[rev-vdW-DF2] ZnF₂ adsorbed on the Mo(110) surface (remark: this method missed its lab check; an adsorbate has partly split; some starts fell apart, so it may be short-lived): ΔE_ads (negative for stable adsorption) = -2.71 eV, E_form (ref. Zn(s), HF(g), H₂(g)) = -2.29 eV
[rev-vdW-DF2] W(CO)₆ adsorbate on a clean NiSi(010) substrate, space group Pnma (No. 62, standard setting), b shortest, adsorbed as the whole molecule, 0.89 per square nanometre (remark: not checked against measurements; the thin slab distorts; the surface is metastable, as it has a lower form; a bond of the surface opens): binding energy to the surface (negative if bound) = -1.57 eV
[RPBE//rev-vdW-DF2] O2 adsorbed on Rh(211) precovered with 16.9 O per nm², 1.07 nm² cell (remark: the same calculation in rev-vdW-DF2 missed its lab check on clean surfaces; the surface itself rearranges; the layer rearranges into a higher form than its reference, and a lower one may exist; the layer has a lower arrangement that the search missed; may include a further rebuilding of the surface; the layer is metastable): ΔE_ads (negative for stable adsorption) = 0.05 eV
[ωB97M-V//r2SCAN+rVV10] adsorbed CH₂ on the hydroxylated (-111) surface of monoclinic HfO₂, with 2.3 terminal and 2.3 bridging OH groups per nm², adsorbed as the whole molecule, 0.76 per square nanometre (remark: not checked against measurements; at best metastable, as a reacted form is lower in r2SCAN+rVV10; a bond of the surface opens): binding energy to the surface (negative if bound) = -2.91 eV
[r2SCAN+rVV10//rev-vdW-DF2] IrAl(110) slab, Al/Ir-terminated, with adsorbed atomic F (remark: the same calculation in rev-vdW-DF2 missed its lab check): ΔE_ads (negative for stable adsorption) = -4.27 eV, formation energy relative to HF(g) and H₂(g) = -0.60 eV
[RPBE//rev-vdW-DF2] Hacac adsorbed on Ru(0001), Hacac: acetylacetone (enol) (remark: the same calculation in rev-vdW-DF2 missed its lab check): ΔE_ads (negative for stable adsorption) = 0.16 eV, E_f [CH₄(g)/H₂O(g)/H₂(g) reference] = 6.28 eV
[optB88-vdW//rev-vdW-DF2] CO2 adsorbed on N-terminated ε-TaN(10-11) (remark: the same calculation in rev-vdW-DF2 missed its lab check): ΔE_ads (negative for stable adsorption) = -2.61 eV, E_f [H₂O(g)/CH₄(g)/H₂(g) reference] = -0.73 eV
[ωB97M-V//r2SCAN+rVV10] Mo(C₆H₆)₂ adsorbed on amorphous SiO₂ (F: 4.1 nm⁻²), adsorbed as the whole molecule, 0.69 per square nanometre (remark: not checked against measurements; one small patch, and a learned potential made the glass; the surface is metastable, as it has a lower form): binding energy to the surface (negative if bound) = -0.71 eV
[r2SCAN+rVV10] GaCl₃/Ge(100)-p(2×2), clean surface with buckled dimers, adsorbed as the whole molecule, 0.78 per square nanometre (remark: this method missed its lab check; counts from the monomer, though the vapour can be largely dimers): binding energy to the surface (negative if bound) = -2.27 eV
[r2SCAN+rVV10] Cl₂ on bare beta-Ga₂O₃(010), adsorbed as the whole molecule, 0.73 per square nanometre (remark: not checked against measurements; the surface is metastable, as it has a lower form; at best metastable, as a reacted form is lower in r2SCAN+rVV10): binding energy to the surface (negative if bound) = -0.88 eV
[r2SCAN+rVV10//rev-vdW-DF2] CH₄* on Hf/N-terminated HfN(100) (remark: the same calculation in rev-vdW-DF2 missed its lab check; the program warned about an electronic state): ΔE_ads (negative for stable adsorption) = -0.29 eV
[vdW-DF2] BuNH2 adsorbed on bare Cu(111), coverage 1.14 per nm², intact (remark: the same calculation in r2SCAN+rVV10 missed its lab check): binding energy to the surface (negative if bound) = -0.77 eV
[HSE06-D3//r2SCAN+rVV10] HCN adsorbed on the hydroxylated α-Al₂O₃ (0001) surface (15.3 bridging OH nm⁻²), adsorbed as the whole molecule, 0.73 per square nanometre (remark: not checked against measurements): binding energy to the surface (negative if bound) = -0.46 eV
[rev-vdW-DF2//r2SCAN+rVV10] adsorbed BH₃ on β-Si₃N₄(0001) with surface densities of 6.0 nm⁻² NH₂ and 6.0 nm⁻² NH, adsorbed as the whole molecule, 0.67 per square nanometre (remark: not checked against measurements; counts from the monomer, though the vapour can be largely dimers): binding energy to the surface (negative if bound) = -1.69 eV
[rev-vdW-DF2//r2SCAN+rVV10] adsorbed SF₆ on an unsupported WSe₂ monolayer, adsorbed as the whole molecule, 0.66 per square nanometre (remark: not checked against measurements): binding energy to the surface (negative if bound) = -0.18 eV
[r2SCAN+rVV10] AlCl₃ on a Si(100)-(2×1) slab whose dimer atoms each carry one Cl, adsorbed as the whole molecule, 0.85 per square nanometre (remark: not checked against measurements; counts from the monomer, though the vapour can be largely dimers): binding energy to the surface (negative if bound) = -0.48 eV
[r2SCAN+rVV10] N₂O/bixbyite-In₂O₃(111) (clean surface), adsorbed as the whole molecule, 0.56 per square nanometre: binding energy to the surface (negative if bound) = -0.48 eV
[vdW-DF2] NH3 adsorbed on bare Ta(110), coverage 0.81 per nm², intact (remark: the same calculation in r2SCAN+rVV10 missed its lab check): binding energy to the surface (negative if bound) = -0.83 eV
[rev-vdW-DF2//r2SCAN+rVV10] SiPh(OMe)3 adsorbed on bare Cu2O(111), adsorbed as the whole molecule, 0.81 per square nanometre (remark: not checked against measurements; the surface is metastable, as it has a lower form): binding energy to the surface (negative if bound) = -1.97 eV
[r2SCAN+rVV10] clean Si-Co-Si trilayer-terminated CoSi₂(111) with adsorbed N₂O, adsorbed as the whole molecule, 0.91 per square nanometre (remark: not checked against measurements; at best metastable, as a reacted form is lower in r2SCAN+rVV10): binding energy to the surface (negative if bound) = -1.58 eV
[r2SCAN+rVV10] 1,3-dimethylimidazol-2-ylidene adsorbed on bare W(110), adsorbed as the whole molecule, 0.88 per square nanometre (remark: this method missed its lab check): binding energy to the surface (negative if bound) = -4.10 eV
[r2SCAN+rVV10//rev-vdW-DF2] SiCl₂ adsorbed on silicon-terminated C54-TiSi₂(111) after deposition of 17.6 at./nm² of silicon, in-plane cell area 1.36 nm² (remark: the same calculation in rev-vdW-DF2 missed its lab check on clean surfaces; the surface itself rearranges; the layer rearranges into a lower form than its reference; the layer has a lower arrangement that the search missed; the search may have missed a lower arrangement of the layer): ΔE_ads (negative for stable adsorption) = -3.12 eV, change in adsorption energy relative to the clean surface (positive = weaker binding) = -0.91 eV
[RPBE//rev-vdW-DF2] atomic I adsorbed on Al-terminated θ-CuAl2(001) precovered with 8.2 Cl per nm², in-plane cell area 1.46 nm² (remark: the same calculation in rev-vdW-DF2 missed its lab check on clean surfaces; the surface itself rearranges; the layer rearranges into a higher form than its reference, and a lower one may exist): ΔE_ads (negative for stable adsorption) = -1.22 eV, change in adsorption energy relative to the clean surface (positive = weaker binding) = 1.17 eV
[RPBE-D3//r2SCAN+rVV10] adsorbed SiH₃(NiPr₂) on an unsupported MoS₂ monolayer, adsorbed as the whole molecule, 0.72 per square nanometre (remark: not checked against measurements): binding energy to the surface (negative if bound) = -0.59 eV